TaVCN (Cm, monoclinic)
functional: MACE-MPA-0 (machine-learned potential)
B0: 301 GPa

ordered GeS0.5Se0.5 (Pmn21, orthorhombic)
functional: optB88-vdW
B0: 28 GPa

Ta8BC3 (P422, tetragonal)
functional: MACE-MPA-0 (machine-learned potential)
B0: 267 GPa

TaNbAl6 (C2/m)
functional: PET-OMat-S (machine-learned potential)
B0: 126 GPa